First-principles data

## c-ZrO2 (100) slab in vacuum (Fm-3m, 5 cation layers), bare slab, symmetry preserved
HSE06 on r²SCAN+rVV10 geometries results
remark: not checked against measurements; keeps its phase only while its symmetry is held
surface energy σ (mean of both faces): 1.69 J/m^2
total energy relative to the bulk m-phase (P21/c): 713.0 meV per cation
magnitude of the vacuum-level step across the film: 0.00 eV

## a free-standing (011) film of 8 cation layers cut from monoclinic (P21/c) HfO2, with 3 × (O replaced by NH) on each face per 37 Å² cell
HSE06 on r²SCAN+rVV10 geometries results
remark: not checked against measurements
surface energy σ (mean of both faces, relative to the crystal and free NH3 and H2O at 0 K): 2.74 J/m^2
total energy referenced to the monoclinic (P21/c) bulk crystal and isolated NH3 and H2O at T = 0 K: 795.8 meV per cation
E(products) − E(reactants) per O replaced by NH when the bare slab reacts with NH3 and liberates H2O: 0.874 eV

## antipolar Pbca Hf0.5Zr0.5O2 (001) slab in vacuum (6 cation layers), indexing cell: 10.0 × 5.2 × 5.1 Å, cation order: alternating Hf/Zr planes, biaxial strain: -1.5%, adsorbates: none
one-shot HSE06 on r²SCAN+rVV10 orbitals and geometries results
remark: not checked against measurements
surface energy σ (mean of both faces, relative to the equally strained crystal): 1.70 J/m^2
relative energy (unstrained monoclinic P21/c bulk taken as zero): 528.2 meV per cation
E_bulk(parent crystal, same strain) − E_bulk(monoclinic P21/c, unstrained): 76.8 meV per cation